DFT results

MS-B86bl predicts that the Sn_Al defect in MoSi2-type Au2Al (I4/mmm, tetragonal) (substitution level 1/16) (remark: doubtful: it includes the strain energy of another functional's geometry) has a substitution energy E_sub of 1.32 eV.

r2SCAN gives the Ga_Ge defect in Ge2SiN4 (I41/amd, tetragonal) (substitution level 1/8) a substitution energy E_sub of 0.87 eV.

r2SCAN gives Bi substituting for Pb in MgPbF6 (R-3) (1 in 4) a substitution energy E_sub of -0.03 eV.

r2SCAN predicts that the Cl_F defect in PdPbF6 (R-3, rhombohedral) (substitution level 1/24) has a substitution energy E_sub of 1.45 eV.